First-principles data

Within PBEsol on HSE06 geometries, platinum incorporated on the magnesium sublattice (PtMg) in cubic magnesium monoxide (MgO) (No. 225) (charge -1, spin 1/2, about D4h symmetry, nucleus: Pt with 6 O at 2.24 to 2.45 Å, part of the defect and with the most spin) (remark: transition-metal guests' couplings missed their lab check; much of the isotropic part may be the PAW potential's error; the orbital term is left out, and may be large) is found to have an average of the three principal values of the ¹⁹⁵Pt hyperfine tensor of -1939 MHz.
Within PBEsol on HSE06 geometries, platinum on a lattice site (PtC) in diamond (carbon) (charge -2, spin 1, about C3v symmetry, nucleus: Pt with 7 C at 1.89 to 2.52 Å, part of the defect and with the most spin) (remark: transition-metal guests' couplings missed their lab check; the ground state is unsure; much of the isotropic part may be the PAW potential's error; the orbital term is left out, and may be large) is found to have an average of the three principal values of the ¹⁹⁵Pt hyperfine tensor of -202 MHz.